First-principles data

Compound; System; Functional; Shortest nonbonded distance from adsorbate H to surface Ru [Å]; Largest change in Hf-C bond length on adsorption [Å]
HfCp2Me2 adsorbed on Ru(0001), with a full layer of H in fcc hollows; coverage 0.99 per nm², intact; r2SCAN+rVV10; 2.90; 0.032